| Compound | Symmetry | System | observed | Theory | Remark | Result |
|---|---|---|---|---|---|---|
| SrAl2ZrO6 | R32, rhombohedral | - | - | MACE-MPA-0 (machine-learned potential) | without LO-TO splitting | highest zone-center phonon frequency 766 cm⁻¹ |
| HfTa2Nb2N5 | I4/mmm, tetragonal | - | - | PBEsol | - | density of states within about 0.2 eV of the Fermi level 0.359 states/eV per atom |
| Mn3Ni3Sn2 | Pm, monoclinic | - | - | PBE | - | volume 14 Å³ per atom |
| thortveitite-type indium germanate | - | +3% (001) biaxial strain | unstrained In2Ge2O7 (C2/m): band gap = 4.43 eV | r2SCAN | - | calculated band gap 2.4 eV |